Computed values

With r²SCAN+rVV10, we obtain for B$_{3}$AsP$_{2}$ in Cmc2$_{1}$, no. 36 a formation energy of -0.35 eV/atom.

With r²SCAN, we obtain for MnCo$_{2}$Si$_{3}$ in Cmmm, no. 65 a formation energy of -0.32 eV/atom.